DFT results

According to ωB97X-D3(BJ), gaseous AlHF2⁻ (doublet, anion of: difluorohydridoaluminium) has a r(Al-H) of 1.635 angstrom, an Al–F distance (center to ligand) of 1.716 angstrom, a θ_F-Al-F of 108 ° and a fluorine–aluminum–hydrogen angle of 109 °.

At the r2SCAN+rVV10 level, the reaction Si-O + H2 → Si-H + H-O of one molecule with one Si-O bond in amorphous Si2N2O (at one 1.63 Å bond picked for a low transition state, with the attacked Si bonded to 3 O and 1 N, and the leaving O to 2 Si at an angle of 120° to the bond) (remark: not checked against measurements; a learned potential made the glass) shows an energy of the pre-reaction complex relative to the gas-phase molecule and the bare glass of -0.12 eV.

According to ωB97M-V//ωB97X-D3(BJ), VO(OH)⁺ → OH⁺ + VO (gas phase) (remark: not checked against measurements) has an energy change on dissociation at 0 K of 9.37 eV.

According to RPBE//r2SCAN+rVV10, hydroxylated wurtzite ZnO(0001), with 5.6 bridging OH per nm², after replacing 0.9 OH per nm² by F (1.08 nm² cell) (remark: the polar slab has an unscreened field) has a change in vacuum level on surface modification, aligned to the potential in the slab interior of 0.42 eV.

At the LAK on r2SCAN geometries level, an O atom (bonded to 4 In; 3.75 Å from the defect) at an O vacancy (charge 0; the missing O was bonded to 1 Ga and 2 Zn; nearest metals Ga at 1.6 Å, Zn at 1.7 Å, Zn at 1.8 Å, In at 3.0 Å and Ga at 3.4 Å) in amorphous phase of In-Ga-Zn-O with 5:1:3 cation stoichiometry (remark: such values missed their lab check; a learned potential made the glass) shows a ¹⁷O C_Q of -1.46 MHz.

According to r2SCAN, an H atom (neighbours Zn at 1.65 Å (which has 4 O), Zn at 2.11 Å (3 O), In at 2.25 Å (3 O); nearest O at 2.65 and 2.71 Å) at an O vacancy holding one H (charge 0; as H on metal; the missing O was bonded to 1 In and 3 Zn; nearest metals In at 1.6 Å, Zn at 2.2 Å, Zn at 2.3 Å, Zn at 3.0 Å and In at 3.2 Å) in non-crystalline InGaZnO4 (remark: a learned potential made the glass; it may ionize in a larger cell; this form is never the stable one in HSE06) has an integrated s spin density within the atom's PAW sphere of 0.042 electrons.

At the RPBE on r2SCAN geometries level, Co migration by the vacancy mechanism in ZrB2 (P6/mmm) (on Zr's site, paired with a vacancy of Zr) (remark: not checked against measurements; may not be converged with the cell's size) shows an impurity–vacancy binding energy (positive if attractive) of 0.07 eV.

According to r2SCAN+rVV10 with PBEsol's Born charges and ε∞, Ta/N co-substituted anatase TiO2 with 1 Ta on the Ti sublattice and 1 N on the O sublattice per 8 f.u. (most stable configuration found, fully relaxed cell, monoclinic Cm, parent anatase axes with a ≤ b, monodomain, constant strain, T = 0 K) (remark: this method missed its lab check) has an average static permittivity ⟨εs⟩ of 49.5, an εs along a of 55.5, a static permittivity εb of 66.3 and a static relative permittivity along the c axis of 26.6.